First-principles data

1. PtIn6Ge2O9 [Fm-3m, cubic]: r2SCAN average linear CTE at 1000 K 10.9 ppm/K, average linear CTE at 1300 K 11.0 ppm/K